Computed values

The reaction O-H* + Zr(NEt2)4 → O-Zr(NEt2)3* + HNEt2 (first ligand exchange) on monoclinic ZrO2(-111) bearing 4.5 bridging OH per nm² (hydroxylated) (simulation box cross-sectional area: 1.33 nm2) was studied in r2SCAN+rVV10, where its newly formed Zr–O bond distance in the final state equals 1.92 angstrom.
The reaction O-H* + (O)2Zr(NMe2)2* → (O)3Zr(NMe2)* + HNMe2 (later ligand exchange; following O-H* + Zr(NMe2)4 → O-Zr(NMe2)3* + HNMe2 and then O-H* + O-Zr(NMe2)3* → (O)2Zr(NMe2)2* + HNMe2; the grafted Zr is bonded to three O of the surface) on monoclinic HfO2(001) bearing 7.6 bridging OH per nm² (hydroxylated) (simulation box cross-sectional area: 1.06 nm2) was studied in r2SCAN+rVV10 (remark: may be largely strain), where its newly formed Zr–O bond distance in the final state equals 1.95 angstrom.